* amorphous Ga-Zn oxide (Ga:Zn = 1:5), Ga atom (bonded to 4 O; 3.60 Å from the defect) at an O vacancy (charge 0; the missing O was bonded to 2 Ga and 1 Zn; nearest metals Ga at 1.6 Å, Ga at 1.8 Å, Zn at 2.5 Å, Zn at 3.0 Å and Zn at 3.4 Å): r2SCAN (remark: not checked against measurements; a learned potential made the glass; with the core hole its sign may differ) initial-state Ga 1s binding-energy shift (relative to its element's mean in the defect-free film) 0.01 eV, initial-state Ga 1s binding-energy shift (relative to the same atom without the defect) -0.02 eV